Calculated properties

| Formula | System | Method | Remark | Initial-state O 1s binding-energy shift (relative to its element's mean in the defect-free film) [eV] | Initial-state O 1s binding-energy shift (relative to the same atom without the defect) [eV] |
|---|---|---|---|---|---|
| amorphous InGaZnO4 (cooled at 270 K/ps) | O atom (bonded to 2 In and 1 Zn; 2.68 Å from the defect) at interstitial H (charge -1; as a hydroxyl; nearest metals Zn at 2.4 Å, Zn at 2.5 Å, In at 2.7 Å, In at 2.8 Å and Ga at 3.2 Å) | r²SCAN | not checked against measurements; a learned potential made the glass; metals trap two of the electrons, and in HSE06 such forms are almost never as stable as charge +1; without the cell's charged background, about 0.2 eV higher per unit of positive charge; with the core hole its sign may differ | -0.41 | -0.08 |